formula & functional & remark & nearest-neighbor Al distance at the saddle point of the minimum-barrier hop [Å] & height h at the TS of the most favorable hop, above the top atom of the clean surface [Å] & absolute value of the Hirshfeld-projected spin moment on the adatom, easiest-hop TS [μB] \\
\hline
single Al adatom on Al(111) with 25% of the surface-layer atoms replaced by Ir & r2SCAN+rVV10 & a lower site may have been missed; the added element's arrangement is assumed & 2.61 & 2.12 & 0.00 \\